At the DD-r2SCANH with spin-orbit coupling level, InPS2Se2 [P-4] shows a calculated energy band gap of 3.10 eV. At the r2SCAN level, KInSb4 [Pnma] shows an elastic shear modulus of 14 GPa and an elastic modulus (E) of 35 GPa. At the r2SCAN level, the (010) face of fergusonite GdNbO4 shows a specific surface energy of 0.79 J m⁻². According to r2SCAN+rVV10, SbTa2W [P42/mmc] has a calculated energy band gap of 0.00 eV. At the r2SCAN level, BaMgS4Si [Ama2] shows a formation enthalpy of -1.60 eV/atom. At the r2SCAN+U, with HSE06's ε∞ level, CaFe2Na3O12P3 [C2/m] shows a low-frequency dielectric constant of 13.4. According to r2SCAN, C10Ca3Y2 [Immm] has a bulk modulus K of 83 GPa. According to HSE06, on the structure from r2SCAN, of the electrons alone, at long wavelengths, O4Sc2Sn [Pnma] has a refractive index n (HSE06) of 2.306 and a Δn (HSE06) of 0.198.